{"formula": "MgZn2O3", "sg": "C2/m", "case": "(100) slab, 4.5-Å-thick slab", "xc": "SevenNet-l3i5 (machine-learned potential)", "surface energy [J/m2]": 1.78}
{"formula": "Mg2Sn3O8", "sg": "C2/m", "case": "(100) slab, 14.8-Å-thick slab", "xc": "PET-OMAD-S+D3(BJ) (machine-learned potential)", "surface energy [J/m2]": 0.87}
{"formula": "HfPd2", "sg": "I4/mmm", "case": "(110) surface, 12.1 Å film", "xc": "GGA-PBE", "surface energy [J/m2]": 1.45}
{"formula": "trigonal tellurium", "case": "(0001) slab, 17.9-Å-thick slab", "xc": "LDA", "remark": "doubtful", "surface energy [J/m2]": 0.46}
{"formula": "AlInCO", "sg": "P3m1", "case": "(11-20) surface, 5.2 Å film", "xc": "MACE-MPA-0 (machine-learned potential)", "surface energy [J/m2]": 0.63}
{"formula": "ZnTlGaO4", "sg": "R3m", "case": "(11-20) slab, 6.8-Å-thick slab", "xc": "GGA-PBEsol", "surface energy [J/m2]": 0.87}
{"formula": "L12 TiZn3", "sg": "Pm-3m", "case": "(111) surface, 6.7 Å film", "xc": "LDA (VWN)", "remark": "doubtful: it includes the strain energy of another functional's geometry", "surface energy [J/m2]": 1.81}
{"formula": "Ga2AlAs3", "sg": "P3m1", "case": "(11-20) surface, 4.1 Å film", "xc": "r²SCAN", "remark": "doubtful: it includes the strain energy of another functional's geometry", "surface energy [J/m2]": 0.60}
{"formula": "zinc-blende gallium nitride", "case": "(110) slab, 8.1-Å-thick slab", "xc": "Tersoff (force field)", "surface energy [J/m2]": 2.06}
{"formula": "CdZn4S4Te", "sg": "R3m", "case": "(11-20) slab, 6.0-Å-thick slab", "xc": "GGA-PBE", "surface energy [J/m2]": 0.28}
{"formula": "rutile iridium oxide", "case": "(100) slab, 9.1-Å-thick slab", "xc": "LDA", "surface energy [J/m2]": 2.74}
{"formula": "Ni3Ga4", "sg": "C2/m", "case": "(001) slab, 9.1-Å-thick slab", "xc": "GGA-PBE", "remark": "doubtful: it includes the strain energy of another functional's geometry", "surface energy [J/m2]": 1.07}